Crystal & Space group & Theory & Result \\
\hline
C6H6NNaO3S & P21/c & r2SCAN+rVV10 & effective mass of electrons in the layer plane 2.7 m_0; m_e* (DOS) 4.2 m_0; effective density of states in the conduction band at 300 K 2.2e+20 cm⁻³; energy distance from the lowest conduction band to the next 0.18 eV; valence-band hole effective mass 6.3 m_0; effective hole mass in the layer plane 4.3 m_0 \\
CsTlFe2I8 & P-3 & r2SCAN+U+rVV10 & electric field gradient (EFG) V_zz at cesium nuclei 0.39 ×10²¹ V/m²; asymmetry parameter η of the Cs EFG tensor 0.40; magnitude of the Cs quadrupole coupling constant 0.032 MHz; highest nuclear quadrupole resonance frequency of cesium 0.007 MHz; electric field gradient (EFG) V_zz at thallium nuclei -3.78 ×10²¹ V/m²; asymmetry parameter η of the Tl EFG tensor 0.05 \\